Simulation summary

Within PBEsol, Mg2GeSiO6 in Cc (+1.5% shear strain between [100] and [010]) is found to have a theoretical minimum vertical band gap of 3.729 eV.